formula & symmetry & theory & remark & mean Fermi velocity [10⁵ m/s] \\
\hline
AgInTe2 & R3m & DFT-r2SCAN & doubtful & 3.267 \\